DFT results

With transition-state theory on rev-vdW-DF2//r2SCAN+rVV10, we obtain for the reaction O-H* + WCl5 → O-WCl4* + HCl on amorphous HfO2 with 6.7 OH/nm² (1.19 nm² supercell, gas pressure 10 Pa) (remark: this method missed its lab check on sticking probabilities; a higher saddle may lie on the way; includes a rearrangement of the surface; one patch of a glass that a learned potential made; other bonds change too; the saddle may be that of another motion; with estimated vibrations) a kB T² d ln k/dT for the reaction from the adsorbed state at 250 °C of 0.75 eV and a log10 of the forward rate constant from the adsorbed state (s⁻¹) at 250 °C of 4.7.

With transition-state theory on optB88-vdW//r2SCAN+rVV10, we obtain for the reaction MoCl5 → MoCl5* (between the inhibitors) at a full inhibitor layer of butanal (bound by butanal → C4H7O* + ½ H2; 5.9 per nm²) on clean Mo(110) (1.54 nm² supercell, gas pressure 10 Pa) (remark: not checked against measurements; each molecule is taken to wait as the bound ion; from a constrained structure, not a true saddle; the adsorbed precursor is ionized, so this holds only at about one per cell; the inhibitors move aside, over an unknown barrier; the top may be a constrained point on the way into the layer; with estimated vibrations) a kB T² d ln k/dT for the reaction from the adsorbed state at 400 °C of 1.06 eV, a log10 of the forward rate constant from the adsorbed state (s⁻¹) at 400 °C of 4.3 and a lg(rf / s⁻¹) per site, reverse reaction excluded, T = 400 °C of 2.1.